1. orthorhombic F (space group Fmmm, orthorhombic), under 2 GPa: HSE06+D3(BJ) calculated smallest valence-to-conduction band gap at the same k-point 5.933 eV
2. orthorhombic HfSi2C3 (space group Pmm2, orthorhombic): GGA-PBEsol calculated smallest valence-to-conduction band gap at the same k-point 0.854 eV